Calculated properties

Compound; System; Theory; Remark; Barrier height from the adsorbed reactant to the transition state [eV]
dissociation of adsorbed HCOOH into adsorbed CHOH and O on Cl-precovered Rh(211) (5.6 Cl atoms per nm²); 1.07 nm² cell; RPBE//rev-vdW-DF2; "the barrier may be too high, as the path starts above the reactants' lowest state; the reactant is unbound in this method, so this means little"; 2.07